First-principles data

Formula; Symmetry; Functional; Result
KSi₂BO₆; I4₁/a, #88; r2SCAN+rVV10; "lowest optical vibration at Γ 42 cm⁻¹; highest vibration at Γ, with the longitudinal shift 1220 cm⁻¹"
CsTlBi2S4; P2/m; r2SCAN+rVV10; "lowest optical vibration at Γ -38 cm⁻¹; highest vibration at Γ, with the longitudinal shift 266 cm⁻¹"
Cs₂PbBi₂Te₅; R3m, #160; r2SCAN+rVV10; "lowest optical vibration at Γ 20 cm⁻¹; highest vibration at Γ, with the longitudinal shift 141 cm⁻¹; mean frequency of the polar vibrations 59 cm⁻¹"
LiCu2NbS4; P-42m; r2SCAN+rVV10; "lowest optical vibration at Γ 83 cm⁻¹; highest vibration at Γ, with the longitudinal shift 478 cm⁻¹"
Tl2CuNbTe4; C2; r2SCAN+rVV10; "lowest optical vibration at Γ 27 cm⁻¹; highest vibration at Γ, with the longitudinal shift 270 cm⁻¹"
KScSe₂; R3̄m, #166; r2SCAN+rVV10; "lowest optical vibration at Γ 114 cm⁻¹; highest vibration at Γ, with the longitudinal shift 299 cm⁻¹"
Mg₂P₂Se₆; R3̄, #148; r2SCAN+rVV10; "lowest optical vibration at Γ 57 cm⁻¹; highest vibration at Γ, with the longitudinal shift 495 cm⁻¹; least principal static permittivity 5.05"
Cs₂LiSbS₄; I4̄2m, #121; r2SCAN+rVV10; "lowest optical vibration at Γ 37 cm⁻¹; highest vibration at Γ, with the longitudinal shift 395 cm⁻¹; mean frequency of the polar vibrations 71 cm⁻¹"